First-principles data

Within r2SCAN-D4//ωB97X-D3(BJ), the formation of rearranged BCl(PH$_3$)⁻ and neutral Cl by DEA to BCl$_2$(PH$_3$) in the gas phase (remark: not checked against measurements) is found to have a thermochemical threshold energy at 0 K of 1.31 eV.

Within PBEsol ΔSCF on r2SCAN geometries, an added O atom (bonded to 2 Hf at 2.04 to 2.09 Å and 1 Ti at 2.41 Å; 2.1 Å into the monoclinic HfO2(001) from the electrode's outer plane) at interstitial O (2.1 Å into the monoclinic HfO2(001) from the electrode's outer plane) in a stack of monoclinic HfO2(001) between Ti3AlC(001) electrodes (remark: atoms' shifts narrowly missed their lab check; one small model of the interface; includes a wider rearrangement of the stack; the stack's own moments are left out; the shift's zero is unsure by a few tenths of an eV) is found to have a core-level O 1s binding-energy shift (relative to the mean line 3 to 5.5 Å from the metal in the monoclinic HfO2(001) without the defect) of -1.14 eV, an initial-state part of the O 1s shift (relative to the mean line 3 to 5.5 Å from the metal in the monoclinic HfO2(001) without the defect) of -0.48 eV and a final-state (screening) part of the O 1s shift (relative to the mean line 3 to 5.5 Å from the metal in the monoclinic HfO2(001) without the defect) of -0.66 eV.

Within ωB97M-V//ωB97X-D3(BJ), gaseous HO2 (name: hydroperoxyl radical) is found to have a change in the cation's energy on relaxing from the neutral's geometry of -0.27 eV and a change in the anion's energy on relaxing from the neutral's geometry of -0.47 eV.

Within r2SCAN+rVV10, an S atom (in O2S; bonded to 2 O, and to O of the surface) of reacted SO2 (inserted into a surface Si-O bond) on amorphous SiO$_2$ surface with OH at an areal density of 4.1 nm⁻² (surface coverage 0.69 nm⁻²) (remark: one small patch, and a learned potential made the glass; the surface is metastable, as it has a lower form; other products may be lower) is found to have a shortest bond length S-O of 1.45 Å, a longest bond length S-O of 1.63 Å, a bond length S-O (to the surface) of 1.63 Å and a height above the adsorbate-free surface's top heavy atom of 0.3 Å.

Within rev-vdW-DF2, SiH$_2$SiH$_2$(ads) on Mo$_3$Si(110) with Si termination is found to have a net Bader charge on the adsorbate of -0.41 e, a work function change on adsorption (one adsorbate per 1.35 nm²) of -0.23 eV and a highest harmonic wavenumber of the adsorbate of 2137 cm-1.

wurtzite GaN with Sc on 25% of the cation sites, with the dopants confined to every second basal plane (stress-free, Ga36Sc12N48 cell, single domain) was studied in DFT (r2SCAN) (remark: not checked against measurements), where its piezoelectric constant e33 equals 1.11 C/m², its piezoelectric constant e31 equals -0.40 C/m², its piezoelectric constant e15 equals -0.29 C/m² and its piezoelectric constant e31,f of a clamped film equals -0.83 C/m².

An O atom (bonded to 2 In and 1 Ga; 2.92 Å from the defect) at an O vacancy holding one H (charge -1; as H on metal; the missing O was bonded to 2 In and 1 Ga; nearest metals Ga at 1.9 Å, In at 2.0 Å, In at 2.2 Å, Zn at 3.3 Å and Zn at 3.4 Å) in a-InGaZnO$_4$ at a low density of 4.75 g/cm³ was studied in DFT (r2SCAN) (remark: such values missed their lab check; a learned potential made the glass; the structure isn't a minimum in HSE06; metals trap two of the electrons, and in HSE06 such forms are almost never as stable as charge +1), where its quadrupole coupling C_Q of ¹⁷O equals 4.83 MHz and its field-gradient asymmetry η equals 0.85.

The etch step F2(g) → F (on 1 O) + F (on 1 Ti) (F2 breaking its F-F bond) on clean (110) facet of rutile-structured TiO$_2$ (periodic surface cell, 1.15 nm² in area) was studied in r2SCAN+rVV10 (remark: not checked against measurements; a barrierless path may exist; sensitive to the slab's thickness), where its activation barrier (from the adsorbed state) equals 0.02 eV, its transition-state energy (relative to the separated reactants) equals -0.28 eV, its reverse barrier equals 2.44 eV and its overall barrier (largest rise from any state to a later one) equals 0.02 eV.